First-principles data

According to r2SCAN+rVV10 with dielectric-dependent hybrid r2SCAN band edges, AgInS₂(110) (I4̄2d)/CdSiAs₂(110) (I4̄2d), fit 3 (remark: this method missed its lab check) has an E_v(AgInS₂) - E_v(CdSiAs₂) of -0.91 eV and an E_c(AgInS₂) - E_c(CdSiAs₂) of -0.69 eV. At the r2SCAN+rVV10 with HSE06 band edges level, CaF₂(111) (Fm3̄m)/BP(111)B (F4̄3m) shows an E_v(CaF₂) - E_v(BP) of -4.69 eV and an E_c(CaF₂) - E_c(BP) of 2.85 eV.